Calculated properties

With DFT-PBE, we obtain for Ba<sub>2</sub>Hf<sub>3</sub>O<sub>9</sub>Sr [No. 164] an average electron effective mass of 0.48 m_e. Calculations on a sheet of GeSb2SeTe3 with DFT-PBEsol (remark: doubtful) yield an ionization energy of 5.7 eV. Calculations on MoSSe [No. 186] with DFT-HSE06 yield a calculated direct gap E<sub>g</sub>,dir of 2.139 eV. With DFT-r2SCAN, we obtain for MoTa [No. 65] a mean atomic volume of 17 Å^3/atom. With DFT-PBEsol, we obtain for Ni<sub>2</sub>Pt [No. 71] a DOS within ~0.2 eV of E<sub>F</sub> of 1.488 states/eV per atom, an average band velocity magnitude at E<sub>F</sub> of 2.724 10⁵ m/s, a degree of spin polarisation around E<sub>F</sub> of -68.03 % and a largest single-site spin moment (m<sub>max</sub>) of 0.710 μB. Calculations on Al<sub>5</sub>CuNi<sub>3</sub>Ru [No. 99] (shear strain of +3.6% between the [100] and [001] directions) with DFT (LDA) yield a DOS within ~0.2 eV of E<sub>F</sub> of 0.325 states/eV per atom. With DFT-r2SCAN, we obtain for BaHf<sub>2</sub>O<sub>6</sub>Sr [No. 44] (pressurized to 5 GPa) a longest Ba bond length in the first coordination shell of 3.167 Å and a volume strain ε<sub>V</sub> of -2.813 %. Calculations on NbP<sub>2</sub>Ta [No. 25] ([010] axis strained uniaxially by +1.6%) with DFT (LDA) (remark: doubtful) yield an average band velocity magnitude at E<sub>F</sub> of 3.327 10⁵ m/s.